Calculated properties

Q: What does r2SCAN meta-GGA give for the (3 2 1) cubic Nb12Mn3Ru surface (Pm-3m, #221)?
A: The γ_surf is 2.5 J/m2.

Q: What does r2SCAN meta-GGA give for trigonal Ge3N4 (trigermanium tetranitride) (P-3m1, #164)?
A: The density is 5.79 g/cm^3, the E_hull (compound itself excluded from the hull) is 84 meV per atom and the E_coh per atom is 4.48 eV atom⁻¹.
Experiment gives Ge3N4 (rhombohedral, R-3) a density of 5.25 g/cm³ (pycnometry).

Task: estimate the r2SCAN meta-GGA result for wulfenite (lead molybdenum oxide).
Answer: net magnetic moment μ 0.0 μB per atom

Q: What does r²SCAN+rVV10 give for AgBi2SbO6 (P21/c)?
A: The mean atomic volume is 14 Å3/atom.

Q: What does r2SCAN meta-GGA give for the (1 1 3) tetragonal Ti4Cr2InGe surface (P-4m2, #115)?
A: The vacuum work function is 4.0 eV.

Q: What does r2SCAN meta-GGA give for HfMnNiZn2Ge4 (P-4m2)?
A: The mean atomic volume is 16 Å3/atom.

Q: What does a learned potential, harmonic, on a structure that the potential relaxed and DFT didn't give for monoclinic YScHfSe5 (C2, #5)?
A: The frequency of the softest zone-centre optic mode with a machine-learning interatomic potential (negative when imaginary) is 10 1/cm, the highest Γ-point phonon frequency without LO-TO splitting (machine-learning potential) is 294 1/cm, the lowest vibrational wavenumber among modes that double the unit cell (machine-learned force field, negative when imaginary) is 3 1/cm, the largest imaginary phonon frequency from a machine-learning potential (given as negative, 0 if none) is 0 1/cm, the maximum phonon frequency (machine-learning potential) is 309 1/cm and the MLIP-predicted mean phonon wavenumber is 151 1/cm.

Task: estimate the r²SCAN+U+rVV10 result for orthorhombic NaCu2MnTc4O12 (Immm, #71).
Answer: theoretical VBM–CBM gap 0.7 eV

Task: estimate the r2SCAN meta-GGA result for Ti4Mn2O (Fd-3m) (no spin).
Answer: bulk modulus B 197 GPa

Q: What does r²SCAN+rVV10 give for rhombohedral Ge2Sb4Se3 (R-3m, #166)?
A: The density is 5.80 g/cm^3, the E_hull (compound itself excluded from the hull) is 52 meV per atom, the E_coh per atom is 3.16 eV atom⁻¹ and the N(EF) is 0.02 per eV per atom.

Q: What does r²SCAN+rVV10 give for cubic Th2SbTe (Fm-3m, #225)?
A: The density is 10.42 g/cm^3, the E_coh per atom is 5.64 eV atom⁻¹ and the N(EF) is 0.60 per eV per atom.

Task: estimate the G0W0 with the Bethe-Salpeter equation (from r²SCAN) result for monoclinic C4H2O2N4Se9 (C2, #5).
Answer: lowest direct excitonic transition energy from G₀W₀ and the Bethe–Salpeter equation 2.71 eV, theoretical exciton binding energy included in the optical gap 0.40 eV and first singlet exciton binding energy using G0W0 levels 0.40 eV

Task: estimate the r²SCAN+rVV10 result for orthorhombic MoMnSb2 (Pmc2_1, #26).
Answer: formation energy 0.0 eV atom⁻¹

Q: What does r2SCAN meta-GGA give for hexagonal LiVF3 (P6_322, #182)?
A: The formation energy is -3.0 eV atom⁻¹.

Q: What does HSE06 hybrid DFT give for orthorhombic Ca3CrO4 (Pmmm, #47)?
A: The maximum local magnetic moment is 2.65 Bohr magnetons, the magnetisation μ0M is 0.00 T and the lowest energy among non-FM spin configurations, referenced to FM is -327 meV per magnetic atom.

Q: What does r2SCAN meta-GGA give for monoclinic CaZnSn2 (P2_1, #4)?
A: The net magnetic moment μ is 0.0 μB per atom.

Q: What does r2SCAN meta-GGA give for triclinic Ca2Fe2(CO3)5 (P1, #1)?
A: The density is 3.05 g/cm^3, the E_hull (compound itself excluded from the hull) is 21 meV per atom and the E_coh per atom is 5.78 eV atom⁻¹.

Q: What does r2SCAN meta-GGA give for monoclinic Sr2LaScO5 (P2_1/c, #14)?
A: The mean atomic volume is 15 Å3/atom.

Task: estimate the r2SCAN meta-GGA result for antiperovskite Mn3HgN.
Answer: formation energy -0.3 eV atom⁻¹

Task: estimate the r2SCAN meta-GGA result for the (1 2 0) orthorhombic Mn3IrAl surface (P2_12_12_1, #19).
Answer: vacuum work function 4.1 eV

Task: estimate the r²SCAN+rVV10 result for AuCrSnTe5 (Cmmm).
Answer: formation energy -0.1 eV atom⁻¹

Task: estimate the r2SCAN meta-GGA result for the (2 1 0) cubic MnBe surface (Pm-3m, #221).
Answer: vacuum work function 4.2 eV

Task: estimate the r²SCAN+rVV10 result for rhombohedral CaIn2Sb2 (R-3m, #166).
Answer: formation energy -0.6 eV atom⁻¹

Q: What does r2SCAN meta-GGA give for tetragonal Fe4Os (I4/mmm, #139)?
A: The maximum local magnetic moment is 2.84 Bohr magnetons, the magnetisation μ0M is 0.00 T, the magnitude of the spin polarization at the Fermi level is 0.00 % and the lowest energy among non-FM spin configurations, referenced to FM is -8 meV per magnetic atom.

Task: estimate the r2SCAN meta-GGA result for triclinic MoB2O6 (P1, #1).
Answer: density 3.08 g/cm^3, E_hull (compound itself excluded from the hull) 52 meV per atom and E_coh per atom 6.18 eV atom⁻¹

Q: What does r²SCAN+rVV10 give for Mg3NiSb (R3m) (remark: the magnetic order is undecided)?
A: The net magnetic moment μ is 0.0 μB per atom.

Q: What does r2SCAN meta-GGA give for trigonal Ga2V3S6 (P-3m1, #164)?
A: The formation energy is -1.1 eV atom⁻¹.

Q: What does r²SCAN+rVV10 give for MgHg7Te8 (P-4m2)?
A: The net magnetic moment μ is 0.0 μB per atom.

Q: What does r²SCAN+rVV10 give for orthorhombic Sn2WO4 (Pbcn, #60)?
A: The mean atomic volume is 15 Å3/atom.

Task: estimate the r2SCAN meta-GGA result for hexagonal Zr2WRe3 (P6_3/mmc, #194).
Answer: net magnetic moment μ 0.0 μB per atom

Q: What does r2SCAN meta-GGA give for triclinic MgRu2O5 (P-1, #2)?
A: The density is 5.91 g/cm^3, the E_hull (compound itself excluded from the hull) is 98 meV per atom and the E_coh per atom is 5.10 eV atom⁻¹.

Task: estimate the r²SCAN+U result for rhombohedral LaMoO3 (R-3c, #167).
Answer: formation energy -2.9 eV atom⁻¹